First-principles data

FeSi-type PdAl, vanadium-on-Pd substitution, doped with 6.25% vanadium by optB88-vdW → density of electronic states g(E) within roughly 0.4 eV on either side of the Fermi level 0.310 states/eV per atom, electron spin polarization in an energy window around E_F 13.88 %, net spin magnetisation per cell 2.641 μB, highest spin moment of any atom 2.013 μB
V2CrMn (P4/mmm), Zn substituting for Mn, 1 in 8 by r²SCAN → a-axis length 4.080 angstrom, c 2.879 angstrom, mean dopant-site bond length (CN = 8) 2.547 angstrom, change in average atomic volume 0.890 %
cubic Mg2Ge, neutral Cu at an interstitial site (Cu_{i}), supercell of 24 atoms by LDA → theoretical energy gap between occupied and unoccupied states 0.000 eV
trigonal FeCo3Ni2 (P3m1, No. 156) by HISS → theoretical band-gap energy 0.00 eV